Computed values

| compound | symmetry | theory | result |
|---|---|---|---|
| B2 nitinol | #221 | OFR2 | spin moment of Ti 0.00 μB; spin moment of Ni 0.00 μB |
| half-Heusler NiTiSb | - | r2SCAN | spin moment of Ti 0.46 μB |